First-principles data

Q: What does LAK on r2SCAN geometries give for an H atom (neighbours In at 1.97 Å (which has 5 O), In at 2.03 Å (6 O); nearest O at 2.55 and 2.55 Å) at an O vacancy holding two H (charge 0; as two H on metals; the missing O was bonded to 3 In and 1 Zn; nearest metals Zn at 1.9 Å, In at 2.2 Å, In at 2.2 Å, In at 2.3 Å and Ga at 3.1 Å) in amorphous InGaZnO<sub>4</sub> quenched at 3 K/ps (remark: such values missed their lab check, which had only other elements; a learned potential made the glass)?
A: The ²H NMR quadrupolar coupling parameter C_Q is 0.048 MHz and the asymmetry parameter η of the electric field gradient tensor is 0.20.